DFT results

CaMgGe (No. 129), P replacing Ge (PGe), substituted fraction x = 1/8 by PBEsol => substitution energy -0.5 eV
FeAl3 (No. 136), Ru replacing Fe (RuFe), substituted fraction x = 1/8 by r2SCAN => substitution energy -1.1 eV
YSc4AlN6 (No. 47), Pb replacing Sc (PbSc) (site 1 of 2), substituted fraction x = 1/8 by r2SCAN => substitution energy 6.9 eV
TiRuIrSn (No. 119), Bi replacing Sn (BiSn), substituted fraction x = 1/8 by HSE06 => substitution energy 1.7 eV
InAl5N3As3 (No. 8), Se replacing As (SeAs) (site 2 of 3), substituted fraction x = 1/9 by HSE06 (remark: doubtful: it includes the strain energy of another functional's geometry) => substitution energy -0.3 eV
NiAs-type TiS, Li replacing Ti (LiTi), substituted fraction x = 1/18 by r²SCAN+SOC (remark: doubtful: it includes the strain energy of another functional's geometry) => substitution energy 0.2 eV
CrB-type ScSi, Be replacing Si (BeSi), substituted fraction x = 1/14 by MS1 (remark: doubtful: it includes the strain energy of another functional's geometry) => substitution energy 0.9 eV
CaYCuSTe2 (No. 63), Sr replacing Ca (SrCa), substituted fraction x = 1/6 by PBEsol => substitution energy -0.3 eV